Relaxed structures from a DFT study of these cases:
- an O vacancy with added 2 H near the interface of amorphous Al2O3 on ZnO(11-20)
- an O vacancy near the interface of amorphous Al2O3 on ZnO(11-20)

They can include metastable forms and reference structures, such as a clean host or a free molecule. Learned potentials proposed many of the starting structures, and made any amorphous part.

A periodic cell (Al50H2O138Zn64, charge +2), relaxed in HSE06:
254
Lattice="11.2082 0 0 0 10.4233 0 0 0 24.4161" pbc="T T T"
Zn 7.548 2.702 0.259
O 3.947 7.17 0.508
O 9.686 1.752 0.561
Zn 3.846 5.166 0.608
O 7.57 10.05 0.603
Zn 9.566 10.213 0.575
O 1.876 4.628 0.736
O 7.572 4.603 0.709
O 3.792 2.091 0.837
Zn 1.873 2.631 0.782
O 9.486 7.286 0.822
Zn 1.993 7.918 0.768
Zn 7.646 7.937 0.838
O 2.006 9.821 0.792
Zn 3.748 0.08 0.937
Zn 9.326 5.255 0.913
O 6.721 2.09 2.201
Zn 10.351 2.534 2.248
Zn 6.728 0.138 2.311
O 4.735 4.661 2.285
Zn 6.65 5.206 2.256
Zn 4.833 7.815 2.265
O 4.873 9.807 2.345
O 10.387 9.783 2.331
Zn 1.04 10.409 2.34
O 1.043 1.979 2.374
Zn 4.88 2.692 2.398
O 10.41 4.536 2.364
O 1.126 7.192 2.425
O 6.689 7.209 2.364
Zn 10.478 7.826 2.429
Zn 1.041 5.237 2.454
O 9.477 1.978 3.923
Zn 7.615 2.637 3.859
O 7.585 4.611 3.937
O 3.912 7.221 3.921
O 7.612 9.804 3.914
Zn 9.481 10.42 3.946
O 3.903 1.982 3.954
Zn 2.022 2.585 3.974
O 2.02 4.569 4.004
Zn 3.874 5.24 3.954
Zn 9.462 5.184 3.987
O 9.491 7.168 4.008
Zn 2.043 7.847 4.021
Zn 7.621 7.816 3.978
O 2.027 9.819 3.983
Zn 3.904 10.417 3.969
Zn 6.702 -0.001 5.542
O 6.704 1.981 5.521
Zn 10.424 2.587 5.534
O 1.088 1.972 5.604
Zn 4.835 2.607 5.569
O 4.809 4.591 5.577
O 10.422 4.568 5.603
Zn 1.083 5.195 5.618
Zn 6.684 5.209 5.558
O 1.1 7.178 5.634
O 6.699 7.19 5.615
Zn 4.832 7.811 5.566
Zn 10.432 7.797 5.612
O 4.835 9.79 5.589
O 10.424 9.779 5.574
Zn 1.084 10.414 5.59
Zn 7.644 2.583 7.13
O 3.905 1.967 7.196
O 9.514 1.955 7.187
Zn 2.034 2.588 7.207
O 2.022 4.569 7.245
O 7.624 4.565 7.184
Zn 3.888 5.199 7.199
Zn 9.495 5.183 7.219
O 3.91 7.182 7.218
Zn 2.034 7.801 7.238
Zn 7.642 7.802 7.216
O 2.026 9.78 7.215
O 7.634 9.779 7.175
Zn 3.895 10.408 7.191
Zn 9.505 10.396 7.19
O 9.509 7.165 7.262
O 6.728 1.951 8.785
Zn 4.861 2.59 8.784
Zn 10.46 2.585 8.776
O 4.815 4.574 8.847
Zn 6.684 5.191 8.775
Zn 4.859 7.803 8.814
O 10.434 9.748 8.832
O 4.832 9.78 8.83
Zn 1.087 10.406 8.813
Zn 6.702 10.393 8.777
O 1.12 1.967 8.868
O 10.434 4.564 8.863
Zn 1.102 5.173 8.863
O 1.123 7.159 8.901
O 6.729 7.17 8.885
Zn 10.458 7.769 8.855
Zn 7.677 2.613 10.348
O 9.537 1.943 10.422
O 3.959 1.971 10.426
O 7.612 4.589 10.401
Zn 2.121 7.791 10.449
O 7.657 9.691 10.387
O 2.009 9.755 10.426
Zn 3.87 10.41 10.412
Zn 9.497 10.394 10.417
Zn 2.094 2.589 10.456
O 2.017 4.581 10.521
Zn 9.507 5.103 10.498
Zn 3.898 5.187 10.461
O 3.991 7.173 10.494
Zn 7.691 7.723 10.476
O 9.564 7.111 10.57
O 6.734 1.852 11.979
Zn 10.596 2.396 11.998
Zn 10.554 7.859 12.03
Zn 6.728 10.275 11.965
O 1.287 1.87 12.146
Zn 4.843 2.557 12.074
O 10.419 4.375 12.123
Zn 6.795 5.135 12.116
Zn 4.913 7.761 12.129
O 4.851 9.779 12.06
O 10.38 9.81 12.107
Zn 1.122 10.335 12.109
O 4.86 4.589 12.153
Zn 1.064 5.112 12.19
O 1.181 7.174 12.215
O 6.857 7.162 12.361
O 7.932 4.034 13.203
O 2.515 9.442 13.226
O 9.271 1.513 13.435
O 3.702 1.654 13.421
Al 7.686 2.346 13.395
O 2.378 4.256 13.458
H 8.845 6.155 13.507
O 3.71 6.853 13.458
O 7.689 9.532 13.545
Al 2.197 7.774 13.57
Al 3.963 10.356 13.565
Al 9.584 4.669 13.738
Al 3.95 5.085 13.655
Al 2.135 2.448 13.765
Al 7.932 7.679 13.756
Al 9.534 10.029 13.828
O 9.756 8.124 14.023
O 0.044 5.554 14.31
O 0.505 2.882 14.358
O 11.093 0.204 14.571
O 6.678 1.778 14.732
O 5.234 9.778 14.69
Al 10.374 1.89 14.879
O 4.912 4.221 14.868
Al 10.902 7.116 15.007
O 1.167 8.104 15.028
Al 6.933 0.014 15.23
O 9.463 3.593 15.163
Al 1.264 4.403 15.215
H 5.055 8.914 15.152
O 7.477 7.283 15.425
O 8.713 10.348 15.565
O 2.471 0.319 15.681
O 2.476 2.984 15.741
O 2.759 5.556 15.699
Al 1 9.843 15.689
Al 6.089 3.073 15.872
Al 3.749 4.13 16.266
O 4.92 7.702 16.254
O 6.865 4.723 16.365
Al 6.177 6.375 16.529
O 10.202 6.749 16.562
O 10.281 1.777 16.66
Al 3.147 1.485 16.843
Al 10.109 3.526 16.8
O 0.376 4.489 16.793
Al 8.62 7.433 16.799
O 4.612 2.662 16.899
O 6.413 10.239 16.948
Al 3.426 6.752 16.964
Al 9.544 0.145 17.133
O 7.194 2.436 17.238
O 11.175 9.704 17.194
O 4.629 5.424 17.431
O 1.767 6.877 17.719
Al 5.053 9.117 17.652
O 8.848 8.833 17.825
O 3.973 0.071 17.851
Al 7.474 4.054 17.857
O 7.26 6.893 17.903
Al 0.243 5.948 17.96
O 9.189 4.305 18.102
Al 6.994 1 18.224
O 2.17 1.61 18.417
O 3.959 7.862 18.42
O 8.695 0.721 18.633
O 2.84 4.175 18.81
Al 11.131 9.007 18.849
Al 4.563 4.493 19.009
Al 7.616 8.294 18.994
Al 1.371 3.064 19.126
O 10.703 7.273 19.098
Al 2.853 0.16 19.2
O 6.304 4.08 19.171
Al 2.426 7.675 19.166
O 6.165 9.271 19.181
O 0.399 4.73 19.314
O 1.674 9.247 19.295
O 10.916 2.381 19.405
Al 9.998 3.939 19.734
O 6.304 1.465 19.92
Al 9.713 1.255 20.097
O 10.427 9.939 20.18
O 8.661 2.777 20.266
Al 6.994 3.099 20.536
O 2.207 6.634 20.474
O 8.171 7.758 20.538
Al 5.703 10.322 20.549
Al 9.816 6.958 20.648
Al 2.421 4.825 20.697
O 4.264 4.755 20.742
O 3.911 10.332 20.67
O 1.854 3.075 20.864
O 9.504 5.228 20.874
O 11.06 7.628 21.745
O 6.898 4.382 21.766
O 6.657 9.657 21.865
O 1.392 0.189 22.019
O 10.135 1.167 21.956
Al 10.897 9.934 21.954
Al 5.323 5.084 22.108
O 5.477 6.843 22.149
Al 1.622 7.1 22.143
Al 1.678 1.989 22.198
Al 7.115 7.78 22.159
O 1.883 5.284 22.365
Al 3.133 10.12 22.362
Al 8.687 4.939 22.486
O 2.948 8.28 22.513
O 3.317 1.58 22.723
O 8.502 6.773 22.77
O 8.792 3.296 23.07
Al 10.129 2.274 23.35
Al 4.587 7.926 23.411
O 10.184 9.217 23.423
O 0.683 2.783 23.462
O 4.644 4.167 23.479
Al 10.246 7.361 23.546
O 6.138 1.569 23.623
O 10.325 5.314 23.568
O 4.527 9.808 23.572
Al 6.372 10.16 23.632
Al 4.573 2.393 23.674
Al 0.866 5.084 23.755
O 6.4 8.242 23.82
O 0.889 6.988 23.894

A periodic cell (Al50H2O138Zn64), relaxed in HSE06:
254
Lattice="11.2082 0 0 0 10.4233 0 0 0 24.4161" pbc="T T T"
Zn 7.538 2.7 0.256
O 3.946 7.169 0.517
O 9.643 1.735 0.582
Zn 3.841 5.164 0.62
O 7.555 10.043 0.586
Zn 9.549 10.197 0.567
O 7.56 4.594 0.744
O 3.775 2.092 0.843
Zn 1.853 2.627 0.784
O 1.866 4.641 0.762
O 9.481 7.292 0.828
Zn 1.999 7.934 0.772
Zn 7.637 7.928 0.816
O 1.998 9.831 0.811
Zn 3.745 0.082 0.921
Zn 9.313 5.254 0.904
O 6.708 2.097 2.212
Zn 10.335 2.545 2.241
Zn 1.028 0.006 2.347
Zn 6.722 0.146 2.289
O 4.724 4.673 2.305
Zn 6.639 5.218 2.274
Zn 4.83 7.829 2.264
O 4.866 9.819 2.34
O 10.38 9.791 2.327
O 1.028 1.996 2.393
Zn 4.87 2.703 2.393
O 10.4 4.548 2.369
O 1.126 7.204 2.431
O 6.685 7.222 2.359
Zn 10.477 7.835 2.424
Zn 1.029 5.25 2.474
Zn 9.475 0.018 3.939
O 9.468 1.998 3.921
Zn 7.606 2.658 3.86
O 7.58 4.631 3.949
O 3.913 7.243 3.921
O 7.608 9.825 3.894
Zn 3.9 0.019 3.959
O 3.899 2.007 3.958
Zn 2.02 2.611 3.976
O 2.017 4.593 4.019
Zn 9.455 5.204 3.992
Zn 3.87 5.264 3.972
O 9.491 7.188 4.006
Zn 7.621 7.839 3.97
Zn 2.045 7.87 4.024
O 2.025 9.841 3.979
Zn 6.703 0.029 5.526
O 6.703 2.011 5.521
Zn 10.421 2.615 5.53
Zn 1.081 0.019 5.587
O 1.084 1.999 5.596
Zn 4.836 2.638 5.574
O 4.807 4.622 5.589
O 10.422 4.597 5.601
Zn 1.082 5.226 5.636
Zn 6.683 5.239 5.575
O 1.104 7.207 5.632
O 6.704 7.219 5.603
Zn 4.837 7.841 5.569
Zn 10.436 7.825 5.611
O 4.836 9.819 5.567
O 10.425 9.806 5.556
Zn 7.646 2.617 7.142
O 7.645 9.811 7.134
Zn 3.898 0.018 7.179
Zn 9.512 0.002 7.189
O 3.908 2.002 7.191
O 9.514 1.985 7.17
Zn 2.037 2.622 7.196
O 2.026 4.602 7.249
O 7.629 4.597 7.185
Zn 3.896 5.232 7.232
Zn 9.5 5.213 7.233
O 3.919 7.213 7.207
O 9.521 7.194 7.248
Zn 2.045 7.831 7.245
Zn 7.651 7.835 7.214
O 2.033 9.809 7.19
Zn 6.713 0.009 8.75
Zn 1.102 0.005 8.809
O 1.12 1.993 8.83
O 6.731 1.99 8.779
Zn 4.87 2.628 8.794
Zn 10.456 2.614 8.773
Zn 6.696 5.22 8.802
Zn 4.878 7.83 8.822
O 4.849 9.808 8.777
O 10.451 9.775 8.803
O 4.823 4.607 8.861
O 10.443 4.594 8.859
Zn 1.112 5.207 8.889
O 1.138 7.189 8.89
O 6.75 7.198 8.857
Zn 10.469 7.796 8.857
O 7.664 9.744 10.31
Zn 3.919 0.015 10.395
O 3.987 2.006 10.427
O 9.514 1.954 10.376
Zn 2.13 2.639 10.388
Zn 7.653 2.625 10.392
O 7.621 4.599 10.402
O 2.068 9.764 10.368
Zn 9.505 10.396 10.42
O 2.043 4.618 10.52
Zn 9.509 5.132 10.518
Zn 3.939 5.203 10.538
O 9.579 7.143 10.54
O 4.026 7.181 10.467
Zn 2.163 7.795 10.456
Zn 7.69 7.78 10.479
O 1.26 1.891 12.015
O 6.749 1.873 12.04
Zn 10.561 2.395 11.953
Zn 10.577 7.897 12.006
O 4.881 9.748 11.968
O 10.505 9.861 12.041
Zn 6.746 10.286 11.979
Zn 4.86 2.599 12.137
O 10.491 4.381 12.087
Zn 1.216 10.337 12.067
O 4.871 4.598 12.208
Zn 1.138 5.159 12.247
Zn 6.783 5.157 12.157
O 1.192 7.227 12.187
Zn 4.944 7.739 12.168
O 6.905 7.156 12.262
O 8.01 4.06 13.14
O 7.979 9.416 13.155
O 2.575 9.501 13.231
O 3.659 1.621 13.346
O 3.625 6.857 13.343
O 9.317 1.532 13.402
Al 7.736 2.391 13.446
H 8.93 6.17 13.388
Al 2.12 2.45 13.531
O 2.437 4.221 13.462
Al 4.103 10.346 13.547
Al 8.064 7.699 13.619
Al 2.209 7.841 13.554
Al 9.652 4.682 13.692
Al 4.006 5.14 13.821
Al 9.571 10.02 13.756
O 9.898 8.1 13.97
H 5.657 6.126 14.203
O 0.114 5.52 14.298
O 0.603 2.806 14.361
O 5.438 9.959 14.542
O 11.073 0.183 14.586
O 6.809 1.917 14.846
Al 10.412 1.882 14.859
O 4.827 3.954 14.9
Al 10.984 7.095 14.991
O 1.215 8.119 15.035
O 9.514 3.593 15.099
Al 1.301 4.309 15.274
O 7.656 7.361 15.332
Al 6.812 0.168 15.362
O 8.597 10.282 15.469
O 2.878 5.546 15.594
Al 6.161 6.441 15.702
Al 0.98 9.842 15.72
O 2.416 0.324 15.807
Al 6.112 3.145 15.964
O 2.398 3.015 16.056
O 6.799 4.869 16.229
Al 3.761 4.056 16.344
O 5.015 7.643 16.335
O 10.268 6.743 16.538
O 10.156 1.739 16.613
Al 9.98 3.492 16.802
O 0.29 4.435 16.78
Al 8.664 7.338 16.802
Al 3.123 1.481 16.937
O 4.645 2.597 17.032
Al 3.506 6.685 16.983
O 6.383 0.013 17.07
Al 9.423 0.078 17.07
O 11.084 9.678 17.187
O 7.254 2.758 17.345
O 4.45 5.264 17.53
Al 5.047 9.079 17.612
O 1.763 6.747 17.683
O 8.718 8.797 17.768
O 3.962 0.018 17.891
Al 7.398 4.617 17.874
Al 0.206 5.879 17.925
O 7.555 6.576 18.005
O 9.173 4.39 18.107
Al 7.019 1.258 18.203
O 3.886 7.85 18.393
O 2.152 1.539 18.546
O 8.668 0.734 18.601
Al 11.105 9.006 18.838
O 2.765 4.089 18.998
Al 7.594 8.117 18.974
Al 4.495 4.411 19.073
O 10.684 7.271 19.074
Al 2.364 7.585 19.117
Al 2.845 0.063 19.218
Al 1.322 3.007 19.184
O 6.278 4.205 19.23
O 6.123 9.056 19.173
O 10.856 2.369 19.346
O 0.354 4.719 19.334
O 1.634 9.174 19.297
Al 9.956 3.937 19.705
O 6.287 1.47 19.902
Al 9.678 1.247 20.058
O 10.395 9.932 20.176
O 8.65 2.766 20.302
Al 5.723 10.253 20.444
Al 6.982 3.135 20.486
O 2.187 6.595 20.481
Al 9.828 6.931 20.613
O 8.183 7.734 20.564
Al 2.373 4.768 20.735
O 3.928 10.273 20.676
O 4.226 4.673 20.829
O 9.476 5.218 20.884
O 1.688 3.055 20.963
O 11.042 7.597 21.747
O 6.898 4.354 21.802
O 6.639 9.644 21.836
Al 10.876 9.924 21.938
O 1.389 0.126 22.028
O 10.143 1.165 21.958
Al 5.319 5.055 22.13
Al 1.621 7.094 22.126
Al 7.112 7.766 22.144
Al 1.635 1.922 22.241
O 5.474 6.815 22.162
Al 3.149 10.092 22.34
O 1.881 5.29 22.411
Al 8.658 4.925 22.477
O 2.954 8.255 22.522
O 3.304 1.554 22.724
O 8.466 6.746 22.816
O 8.811 3.309 23.119
Al 10.122 2.248 23.369
Al 4.586 7.909 23.404
O 10.152 9.207 23.407
O 0.676 2.67 23.547
O 4.653 4.154 23.526
Al 10.221 7.353 23.534
O 6.123 1.559 23.642
O 10.335 5.326 23.589
O 4.519 9.794 23.579
Al 6.36 10.153 23.599
Al 4.556 2.38 23.673
Al 0.87 5.161 23.801
O 6.393 8.242 23.806
O 0.881 7.027 23.905

A periodic cell (Al50H2O138Zn64, charge +1, net moment 1 μB), relaxed in HSE06:
254
Lattice="11.2082 0 0 0 10.4233 0 0 0 24.4161" pbc="T T T"
Zn 7.54 2.707 0.256
O 3.939 7.175 0.508
O 9.67 1.754 0.567
Zn 3.837 5.171 0.611
O 7.56 10.054 0.589
Zn 9.555 10.215 0.572
O 1.865 4.639 0.74
O 7.563 4.61 0.71
O 3.781 2.095 0.834
Zn 1.86 2.636 0.776
O 9.479 7.295 0.821
Zn 1.988 7.929 0.765
Zn 7.637 7.941 0.828
O 1.996 9.83 0.793
Zn 3.74 0.085 0.924
Zn 9.316 5.265 0.915
O 6.716 2.102 2.195
Zn 10.344 2.545 2.246
Zn 1.032 0 2.339
Zn 6.722 0.149 2.298
O 4.729 4.671 2.287
Zn 6.644 5.217 2.257
Zn 4.828 7.826 2.263
O 4.868 9.818 2.333
O 10.38 9.793 2.326
O 1.037 1.992 2.376
Zn 4.874 2.702 2.39
O 10.403 4.548 2.364
O 1.121 7.204 2.425
O 6.684 7.22 2.36
Zn 10.473 7.837 2.427
Zn 1.033 5.25 2.459
Zn 9.476 0.011 3.944
O 3.9 1.998 3.948
O 9.472 1.992 3.92
Zn 7.61 2.652 3.855
O 7.581 4.626 3.933
O 3.91 7.235 3.917
O 7.608 9.819 3.896
Zn 3.9 0.01 3.957
Zn 2.02 2.602 3.973
O 2.017 4.585 4.005
Zn 9.457 5.199 3.991
Zn 3.871 5.256 3.958
O 9.489 7.183 4.006
Zn 7.618 7.832 3.975
Zn 2.041 7.862 4.021
O 2.023 9.834 3.974
Zn 6.702 0.016 5.531
O 6.704 1.999 5.513
Zn 10.423 2.603 5.533
Zn 1.081 0.008 5.585
O 1.087 1.989 5.598
Zn 4.835 2.625 5.565
O 4.808 4.609 5.574
O 10.422 4.585 5.599
Zn 1.083 5.213 5.624
Zn 6.683 5.227 5.561
O 1.101 7.195 5.63
O 6.701 7.207 5.609
Zn 4.833 7.828 5.566
Zn 10.432 7.813 5.615
O 4.835 9.806 5.565
O 10.424 9.795 5.562
Zn 7.646 2.6 7.131
O 7.641 9.795 7.145
Zn 3.895 0.002 7.174
O 3.905 1.986 7.182
O 9.516 1.972 7.178
Zn 2.034 2.605 7.207
O 2.023 4.586 7.242
O 7.627 4.582 7.176
Zn 3.89 5.217 7.208
Zn 9.498 5.199 7.226
O 3.913 7.198 7.209
Zn 2.038 7.818 7.243
Zn 7.646 7.819 7.22
O 2.027 9.796 7.197
Zn 9.509 10.411 7.191
O 9.516 7.181 7.257
O 6.731 1.969 8.773
Zn 4.867 2.609 8.777
Zn 10.459 2.598 8.778
O 4.821 4.591 8.842
Zn 6.693 5.207 8.783
Zn 4.871 7.816 8.817
O 4.844 9.792 8.781
O 10.444 9.761 8.814
Zn 1.093 10.42 8.808
Zn 6.712 10.409 8.761
O 1.123 1.984 8.856
O 10.436 4.579 8.86
Zn 1.105 5.189 8.873
O 1.129 7.174 8.896
O 6.744 7.184 8.878
Zn 10.46 7.783 8.864
O 7.666 9.719 10.335
Zn 3.898 0 10.381
O 9.534 1.944 10.404
O 3.97 1.99 10.409
Zn 2.107 2.608 10.446
Zn 7.672 2.606 10.363
O 7.617 4.583 10.391
O 2.043 9.76 10.387
Zn 9.509 10.386 10.427
O 2.028 4.599 10.517
Zn 9.505 5.119 10.508
Zn 3.915 5.198 10.479
O 4.008 7.177 10.477
Zn 2.143 7.797 10.452
Zn 7.688 7.756 10.495
O 9.574 7.129 10.566
O 6.741 1.867 12.005
Zn 10.596 2.389 11.979
Zn 10.573 7.874 12.036
O 4.873 9.764 11.966
Zn 6.744 10.276 11.98
O 1.289 1.882 12.116
Zn 4.846 2.568 12.083
O 10.456 4.376 12.102
Zn 6.78 5.136 12.113
Zn 4.938 7.77 12.145
O 10.477 9.834 12.07
Zn 1.2 10.34 12.089
O 4.846 4.593 12.173
Zn 1.091 5.139 12.202
O 1.207 7.206 12.213
O 6.86 7.129 12.32
O 7.967 4.061 13.168
O 2.584 9.49 13.227
O 7.91 9.424 13.255
O 9.29 1.53 13.412
O 3.7 1.653 13.386
Al 7.711 2.38 13.409
H 8.91 6.178 13.39
O 3.69 6.862 13.405
O 2.382 4.237 13.46
Al 4.097 10.359 13.548
Al 2.233 7.833 13.563
Al 2.141 2.426 13.722
Al 9.614 4.689 13.705
Al 3.923 5.117 13.687
Al 7.997 7.679 13.681
Al 9.554 10.01 13.772
O 9.856 8.103 14.019
O 0.082 5.543 14.307
O 0.537 2.852 14.371
O 11.061 0.198 14.583
O 5.407 9.953 14.558
H 5.613 5.648 14.702
O 6.778 1.89 14.804
Al 10.376 1.891 14.857
O 4.902 4.133 14.855
Al 10.975 7.112 15.004
O 1.219 8.124 15.035
O 9.486 3.621 15.133
Al 1.284 4.374 15.219
Al 6.828 0.119 15.322
O 7.591 7.298 15.374
O 8.621 10.296 15.511
O 2.816 5.562 15.648
O 2.412 0.368 15.712
Al 0.985 9.855 15.692
O 2.485 3.007 15.8
Al 6.127 3.088 15.943
Al 3.756 4.132 16.312
O 4.972 7.692 16.332
O 6.863 4.742 16.362
Al 6.255 6.443 16.372
O 10.2 1.771 16.629
O 10.265 6.75 16.561
Al 10.076 3.525 16.786
O 0.371 4.457 16.794
Al 8.684 7.437 16.773
Al 3.141 1.491 16.855
O 4.631 2.656 16.928
Al 3.478 6.754 16.971
O 6.396 10.34 17.037
Al 9.483 0.128 17.083
O 11.13 9.707 17.177
O 7.226 2.528 17.324
O 4.577 5.369 17.466
Al 5.035 9.115 17.593
O 1.775 6.823 17.698
O 3.95 0.063 17.838
O 8.84 8.829 17.825
Al 7.463 4.183 17.898
Al 0.242 5.925 17.944
O 7.329 6.831 17.851
O 9.198 4.347 18.105
Al 7.011 1.078 18.262
O 2.163 1.599 18.445
O 3.91 7.889 18.424
O 8.698 0.717 18.627
Al 11.082 9.012 18.828
O 2.815 4.151 18.868
Al 4.538 4.488 19.038
Al 7.591 8.242 18.962
Al 1.357 3.046 19.139
O 10.697 7.267 19.091
Al 2.379 7.657 19.14
Al 2.835 0.123 19.18
O 6.293 4.118 19.218
O 6.131 9.184 19.18
O 0.392 4.729 19.328
O 1.628 9.233 19.278
O 10.896 2.38 19.386
Al 9.992 3.94 19.73
O 6.296 1.454 19.944
Al 9.703 1.252 20.081
O 10.404 9.933 20.186
O 8.652 2.777 20.269
Al 6.985 3.1 20.548
O 2.184 6.633 20.471
O 8.156 7.729 20.52
Al 5.689 10.278 20.511
Al 9.811 6.95 20.631
Al 2.385 4.816 20.694
O 3.896 10.311 20.659
O 4.236 4.745 20.772
O 1.8 3.07 20.891
O 9.492 5.223 20.88
O 11.04 7.619 21.747
O 6.888 4.374 21.793
O 6.642 9.645 21.852
Al 10.884 9.935 21.947
O 1.382 0.172 22.023
O 10.135 1.174 21.953
Al 5.309 5.079 22.117
Al 1.61 7.103 22.131
Al 7.104 7.776 22.143
Al 1.66 1.971 22.207
O 5.467 6.837 22.152
Al 3.129 10.112 22.345
O 1.864 5.29 22.37
Al 8.675 4.94 22.49
O 2.94 8.274 22.516
O 3.308 1.573 22.718
O 8.485 6.774 22.776
O 8.792 3.299 23.078
Al 10.124 2.27 23.354
Al 4.579 7.925 23.407
O 10.167 9.222 23.417
O 0.678 2.751 23.486
O 4.635 4.165 23.494
Al 10.229 7.367 23.538
O 6.128 1.569 23.62
O 10.317 5.32 23.575
O 4.517 9.807 23.566
Al 6.362 10.158 23.615
Al 4.561 2.391 23.669
Al 0.858 5.116 23.767
O 6.391 8.243 23.814
O 0.877 7.004 23.895
